| compound | system | method | remark | quadrupole interaction constant C_Q of the ⁷¹Ga nucleus [MHz] | asymmetry parameter of the nuclear quadrupole interaction |
|---|---|---|---|---|---|
| low-density a-InGaZnO<sub>4</sub> model with ρ = 5.24 g·cm⁻³ | Ga atom (bonded to 4 O; 3.34 Å from the defect) at an O vacancy holding one H (charge +1; as H on metal; the missing O was bonded to 2 Ga and 1 Zn; nearest metals Ga at 1.7 Å, Zn at 1.8 Å, Ga at 2.8 Å, Zn at 3.4 Å and Ga at 3.7 Å) | r2SCAN | such values missed their lab check; a learned potential made the glass; the structure isn't a minimum in HSE06; includes a lasting rearrangement of the glass | 10.8 | 0.58 |